First-principles data

When the Ca–S complex (Ca(Al)–S(N)) in AlN (charge +1, spin 1/2, about Cs symmetry, nucleus: N with 3 Al at 1.89 to 1.97 Å and 1 Ca at 2.18 Å, with the most spin) is calculated with HSE, the atomic p spin population ρp (PAW sphere) is 0.489 electrons.
When Ti on Mg's site next to a vacancy of Mg in MgO (space group Fm-3m) (charge +1, spin 1/2, about Cs symmetry, nucleus: O with 5 Mg at 2.01 to 2.07 Å, 3.06 Å from the atom with the most spin, mean of 2 alike) is calculated with HSE (remark: HSE06, which gave the structure, may spread the hole too far), the atomic p spin population ρp (PAW sphere) is 0.029 electrons.
We ran HSE on the Ti–H complex (Ti(Hf)–H(i)) in HfO2 (space group Pca21) (charge +2, spin 1/2, about C1 symmetry, nucleus: O with 3 Hf at 2.06 to 2.17 Å, 2.77 Å from the atom with the most spin) (remark: the electron may be partly the host's own) and found that its atomic p spin population ρp (PAW sphere) is 0.021 electrons.
We ran HSE on C on O's site next to Fe on Ga's site in beta-Ga2O3 (space group C2/m) (charge +1, spin 2, on the Ga site with 6 O at a mean 2.00 Å and the O site with 3 Ga at a mean 1.87 Å, about Cs symmetry, nucleus: O with 3 Ga at 1.83 to 2.08 Å and 1 Fe at 2.10 Å, 2.1 Å from the atom with the most spin, mean of 2 alike) (remark: may be spin-contaminated) and found that its atomic p spin population ρp (PAW sphere) is 0.032 electrons.
We ran HSE on the Cl–Nb complex (Cl(O)–Nb(Zr)) in monoclinic ZrO2 (space group P21/c) (charge -1, spin 1/2, on the O site with 3 Zr at a mean 2.09 Å, about C1 symmetry, nucleus: O with 3 Zr at 2.05 to 2.16 Å, 3.42 Å from the atom with the most spin) and found that its atomic p spin population ρp (PAW sphere) is 0.008 electrons.
We ran HSE on the Ga–Sb complex (Ga(Sn)–Sb(Sn)) in rutile SnO2 (charge +1, spin 1/2, about Cs symmetry, nucleus: O with 1 Ga at 2.16 Å and 2 Sn at 2.18 to 2.21 Å, with the most spin) and found that its atomic p spin population ρp (PAW sphere) is 0.716 electrons.
When In on Ga's site next to a vacancy of N in wurtzite GaN (space group P63mc) (charge 0, spin 1/2, about Cs symmetry, nucleus: N with 4 Ga at 1.94 to 1.95 Å, 5.05 Å from the atom with the most spin, mean of 2 alike) is calculated with HSE, the atomic p spin population ρp (PAW sphere) is 0.025 electrons.
We ran HSE on a substitutional Zn impurity at the Ti site (Zn(Ti)) in rutile TiO2 (space group P42/mnm) (charge -1, spin 1/2, about Cs symmetry, nucleus: O with 3 Ti at 1.93 to 2.00 Å, 2.72 Å from the atom with the most spin, mean of 2 alike) (remark: this charge is never the stable one) and found that its atomic p spin population ρp (PAW sphere) is 0.027 electrons.
We ran HSE on the F–Ga complex (F(O)–Ga(Al)) in theta-Al2O3 (space group C2/m) (charge 0, spin 1/2, on the Al site with 4 O at a mean 1.77 Å and the O site with 3 Al at a mean 1.83 Å, about Cs symmetry, nucleus: O with 2 Al at 1.74 to 1.82 Å and 1 Ga at 1.87 Å, 1.87 Å from the atom with the most spin, mean of 2 alike) (remark: this charge is never the stable one) and found that its atomic p spin population ρp (PAW sphere) is 0.051 electrons.
We ran HSE on the F–H complex (F(O)–H(i)) in quartz-type GeO2 (charge +1, spin 1/2, about C1 symmetry, nucleus: O with 2 Ge at 1.76 Å, 1.76 Å from the atom with the most spin) (remark: this charge is never the stable one) and found that its atomic p spin population ρp (PAW sphere) is 0.092 electrons.
We ran HSE on a substitutional Tc impurity at the In site (Tc(In)) in bixbyite In2O3 (charge +3, spin 1/2, on the In site with 6 O at a mean 2.19 Å, about C2 symmetry, nucleus: O with 1 Tc at 1.85 Å and 3 In at 2.34 to 2.42 Å, 1.85 Å from the atom with the most spin, mean of 2 alike) and found that its atomic p spin population ρp (PAW sphere) is 0.056 electrons.
We ran HSE on the Cu–N complex (Cu(Zn)–N(O)) in ZnO (charge -1, spin 1/2, about C3v symmetry, nucleus: O with 3 Zn at 1.95 Å and 1 Cu at 2.04 Å, 2.04 Å from the atom with the most spin, mean of 3 alike) and found that its atomic p spin population ρp (PAW sphere) is 0.021 electrons.
When a substitutional Cu impurity at the La site (Cu(La)) in A-type La2O3 (charge -1, spin 1/2, about Cs symmetry, nucleus: O with 1 Cu at 2.05 Å and 3 La at 2.35 to 2.38 Å, 2.05 Å from the atom with the most spin) is calculated with HSE, the atomic p spin population ρp (PAW sphere) is 0.073 electrons.
When the N–O complex (N(As)–O(As)) in GaAs (charge 0, spin 1/2, about Cs symmetry, nucleus: O with 3 Ga at 1.99 to 2.00 Å, part of the defect, 3.26 Å from the atom with the most spin) is calculated with HSE (remark: this charge is never the stable one), the atomic p spin population ρp (PAW sphere) is 0.020 electrons.
When the P–Si complex (P(Si)–Si(Hf)) in zircon-type HfSiO4 (charge 0, spin 1/2, about C1 symmetry, nucleus: O with 2 Si at 1.66 to 1.78 Å and 1 Hf at 2.36 Å, 1.78 Å from the atom with the most spin) is calculated with HSE, the atomic p spin population ρp (PAW sphere) is 0.036 electrons.
We ran HSE on the S–vacancy complex (S(N)–Vac(B)) in BN (space group F-43m) (charge +1, spin 1/2, about Cs symmetry, nucleus: N with 3 B at 1.53 to 1.56 Å, 2.86 Å from the atom with the most spin) (remark: may be spin-contaminated) and found that its atomic p spin population ρp (PAW sphere) is -0.385 electrons.